CoHg2 (space group P4/mmm, No. 123); r2SCAN; formation energy: 0.26 eV per atom
Mg3Ni20P6 (space group Fm-3m, No. 225); r2SCAN, at 300 K with vibrations; volume at 300 K with vibrations by r2SCAN: 11.61 Å³ per atom
Hg2Sn3S8 (space group C2/m); r2SCAN+rVV10; computed band gap: 1.00 eV
Li5Nb5W3O24 (space group R3, No. 146); r2SCAN; volume: 11.4 Å³ per atom
YRhGeH (space group P-6m2, No. 187); r2SCAN; computed band gap: 0.00 eV
Sm3AgSiSe4S3 (space group P63, No. 173), temperature: 300; r2SCAN+rVV10; lattice thermal conductivity along c at 300 K by the Boltzmann equation in r2SCAN: 1.90 W/(m K)
Sr2CdZn3P4 (space group Pm); r2SCAN; net magnetic moment: 0.00 μB per atom
Tl3(SeO3)(OH) (space group R3m, No. 160); r2SCAN; volume: 20.1 Å³ per atom